Computed values

r2SCAN meta-GGA predicts that the monoclinic NaNb₃O₈ (10-1) surface (#14) has a surface formation energy of 0.96 J/m^2. r2SCAN meta-GGA gives the orthorhombic CaPtAl (201) surface (#62) a surface formation energy of 1.08 J/m^2. r2SCAN meta-GGA gives the alpha-TiAu (110) surface a surface formation energy of 1.61 J/m^2. r²SCAN+rVV10 predicts that the monoclinic PbSiTe₂ (110) surface (#6) has a surface formation energy of 0.26 J/m^2. r2SCAN meta-GGA predicts that the (10-11) surface of NaScTe2 (R-3m) has a surface formation energy of 0.44 J/m^2. r2SCAN meta-GGA gives the cubic WSi (110) surface (#198) a surface formation energy of 2.34 J/m^2. r²SCAN+rVV10 gives the orthorhombic KTbCdTe₃ (041) surface (#63) a surface formation energy of 0.38 J/m^2. r²SCAN+U gives the monoclinic CaLaMnNbO₆ (10-1) surface (#7) a surface formation energy of 1.21 J/m^2.